* Si3Ge2Sn (#44), under biaxial strain of +1% in the (001) plane, other dimensions fixed: DFT (PBEsol) (remark: doubtful: the gap is so narrow that the bands may be crossed or inverted) computed smallest direct gap 0.105 eV
* NaLaTi2O6 (P4/mmm): DFT (PBEsol) formation energy -3.15 eV per atom
* Fe5Si3 (#193), -1% isotropic strain within the (0001) plane: PW91 density of states within about 0.4 eV of the Fermi level 0.920 states/eV per atom, spin polarisation near the Fermi level -33.43 %, largest spin moment on one atom 1.670 μB; vs measured: unstrained Fe5Si3 (D8_8 (Mn5Si3 type), P63/mcm): ordered moment = 1.05 μB (for Fe, 0 K, 4d site)
* Cd2SeTe (#160), -2% isotropic strain within the (0001) plane: bond-order (force field) energy relative to the unstrained cell 5.237 meV/atom, mean in-plane stress, positive in tension -1.470 GPa
* Ni2PdCoSi8 (#8), -0.8% isotropic strain within the (010) plane: MACE-MPA-0 (machine-learned potential) volume 13.9 Å³ per atom
* PbSiGe (#8): r2SCAN+SOC density of states within about 0.2 eV of the Fermi level 0.089 states/eV per atom
* ZrSSe (#156): PBE+D3(BJ) computed smallest direct gap 1.208 eV
* zirconium tetrachloride (#13), -1.5% [010] uniaxial strain: PBE+D3(BJ) static dielectric constant 6.2
* SiWO4 (#65): DFT (PBEsol) bulk modulus 306 GPa
* cesium germanium iodide (#160), +0.5% isotropic strain within the (11-20) plane: MACE-MPA-0 (machine-learned potential) energy relative to the unstrained cell 0.141 meV/atom, mean in-plane stress, positive in tension 0.098 GPa
* Ti2BiKO6 (#25): DFT (PBE) volume 14.0 Å³ per atom
* TaTiSiGe (#47), -3% isotropic strain within the (010) plane: WC volume 15.0 Å³ per atom
* AlGa3In2N6 (#156): PET-MAD-S 1.6 (machine-learned potential) elastic constant C44 69.06 GPa
* Nb2VCN2 (#164): DFT (PBE) density 7.421 g/cm³, mean distance to the nearest neighbour 2.151 Å, lattice constant a 3.085 Å, lattice constant c 7.515 Å, mean distance from the V site to its 6 nearest neighbours 2.114 Å
* Ba4SrZr5O15 (Cmmm): DFT (PBE) lattice constant a 5.965 Å, lattice constant b 29.80 Å, lattice constant c 4.216 Å, density 5.907 g/cm³, mean distance to the nearest neighbour 2.276 Å, shortest distance from Zr to its first shell of neighbours 2.095 Å
* RuFe (Cmmm): WC density of states within about 0.2 eV of the Fermi level 1.357 states/eV per atom, mean Fermi velocity 3.569 10⁵ m/s, spin polarisation near the Fermi level 3.33 %, largest spin moment on one atom 2.642 μB